Calculations on Ga3In2As4P (I-4m2) with r2SCAN meta-GGA yield a mean atomic volume of 24.4 A^3/atom.